DFT results

According to r2SCAN on HSE06 geometries, the (Hf_{Al} + Li_{Al}) complex in 2H-aluminum nitride (charge 0, spin 1/2, about C1 symmetry, nucleus: Al with 4 N at 1.87 to 1.89 Å, 1.89 Å from the atom with the most spin, the lower in isotropic coupling's size of 2 such) (remark: the sign means little, as η is near 1) has a ²⁷Al nuclear quadrupole coupling constant (NQCC) of 2.87 MHz.